RPBE predicts that alpha-quartz GeO2 (remark: doubtful: it includes the strain energy of another functional's geometry) has a ΔE (vs. Pbcn phase) of -84.19 meV per atom.